First-principles data

Q: What does AM05 give for Ti3Pt2PdZn2Al (Amm2, no. 38)?
A: The density of states within about 0.4 eV of the Fermi level is 0.669 states/eV per atom.

Task: estimate the vdW-DF result for Nb5WC3 (P3m1).
Answer: density of states within about 0.4 eV of the Fermi level 0.457 states/eV per atom